am-SiO2 with a surface OH concentration of 4.1 per nm², intact adsorbed MeCHO, coverage 0.69 × 10¹⁴ cm⁻² by r2SCAN on r2SCAN+rVV10 geometries (remark: one small patch, and a learned potential made the glass; the surface is metastable, as it has a lower form; at best metastable, as a reacted form is lower) -> vacuum level (VL) shift due to the adsorbate, referenced to the adsorbate-free surface 0.18 eV
monoclinic HfO2 [P21/c], interstitial W by DD-RSH-CAM (remark: a lower state may be missing; a further charge may be stable; this method missed its lab check) -> max. stable charge state q 6 e, lowest stable charge state 0.00 e
anatase TiO2/GeO2 (001) superlattice, repeated bilayers of 3 and 1 cation planes, free of stress, P-4m2 symmetry, axes follow the ideal anatase cell, labeled so that a ≤ b by r2SCAN+rVV10 (remark: this method missed its lab check) -> frequency of the soft mode polarized along a 274 1/cm, soft TO mode frequency for E ∥ b 274 1/cm, soft-mode frequency ω_s in the c direction 411 1/cm, relative weight of the soft mode in the phonon part of the permittivity (E ∥ a) 0.46, Δε_soft/ε_ion along b 0.46, c-axis soft-mode contribution normalized to the c-axis ionic dielectric constant 0.95
amorphous 5:1:6 indium-gallium-zinc oxide, O atom (neighbours Zn at 1.95 Å (which has 4 O), Zn at 1.98 Å (5 O), Zn at 2.03 Å (4 O), In at 2.17 Å (5 O); 2.93 Å from the defect) at an O vacancy (charge +1; the missing O was bonded to 1 In, 1 Ga and 2 Zn; nearest metals Ga at 1.6 Å, In at 2.1 Å, Zn at 2.2 Å, Zn at 2.9 Å and Zn at 2.9 Å) by r2SCAN (remark: not checked against measurements; a learned potential made the glass; it may ionize in a larger cell; this form is never the stable one in HSE06) -> ¹⁷O a_iso -53.0 MHz, smallest-magnitude ¹⁷O A-tensor principal component -39.6 MHz, principal value of A(¹⁷O) with the second-largest magnitude -39.8 MHz, largest-magnitude principal value of the ¹⁷O hyperfine tensor -79.6 MHz